Simulation summary

Crystal; Case; Functional; Remark; lg(k/s⁻¹) for the reaction starting from the adsorbed state, 250 °C
a-SiO₂ with 4.1 F/nm²; reaction MoCl5 → MoCl4* + Cl*, 1.45 nm² surface unit cell, gas-phase pressure of 10 Pa; transition-state theory on optB88-vdW//r2SCAN+rVV10; "r2SCAN+rVV10 missed its lab check on sticking probabilities; one patch of a glass that a learned potential made; the slab has a lower form; with estimated vibrations"; -13.8